DFT results

F substituting for S in a sheet of SnSSe (8.33% F) was studied in DFT (LDA), where its z_max − z_min of the atomic positions equals 3.124 Å, its mean dopant-site bond length (CN = 3) equals 2.384 Å and its ΔA_atom/A_atom equals -0.180 %. A neutral Mo vacancy (next to 2 Mo, 1 Se and 5 Te) in a sheet of WMo3Se2Te6 (24-atom cell) was studied in rVV10, where its z_max − z_min of the atomic positions equals 10.75 Å, its mean outward displacement of first-shell atoms from the defect site equals -0.010 Å and its maximum host-atom displacement Δr_max equals 0.437 Å. A neutral missing Cl atom in a sheet of CoCl2 (36-atom supercell) was studied in DFT-PBE, where its z_max − z_min of the atomic positions equals 2.761 Å, its mean outward displacement of first-shell atoms from the defect site equals 0.271 Å and its maximum host-atom displacement Δr_max equals 0.275 Å. A neutral Se-on-Ga antisite (next to 1 Ga and 3 Se) in a sheet of Ga2TeSe (36-atom cell) was studied in DFT-PBE, where its z_max − z_min of the atomic positions equals 5.303 Å, its mean outward displacement of first-shell atoms from the defect site equals 0.210 Å and its maximum host-atom displacement Δr_max equals 0.473 Å. Within PBE+D3(BJ), a nanosheet of brucite MgH2O2 in P-3m1, trigonal (1 layer thick) is found to have a z_max − z_min of the atomic positions of 4.021 Å and a cell parameter a of 3.163 Å. Within DFT-PBE, a neutral missing Sb atom (next to 1 Se and 5 Te) in a sheet of Bi2Sb2Se3Te3 (20-atom supercell) is found to have a z_max − z_min of the atomic positions of 7.549 Å, a mean outward displacement of first-shell atoms from the defect site of -0.051 Å and a maximum host-atom displacement Δr_max of 1.308 Å. Neutral Ge on the Se site in a sheet of Ge2SSe (32-atom supercell) was studied in DFT-PBEsol, where its z_max − z_min of the atomic positions equals 2.997 Å, its mean outward displacement of first-shell atoms from the defect site equals -0.107 Å and its maximum host-atom displacement Δr_max equals 0.206 Å. Neutral Bi on the Sb site in a sheet of BiSbTe3 (20-atom supercell) was studied in DFT-PBEsol, where its z_max − z_min of the atomic positions equals 7.531 Å, its mean outward displacement of first-shell atoms from the defect site equals 0.059 Å and its maximum host-atom displacement Δr_max equals 0.088 Å.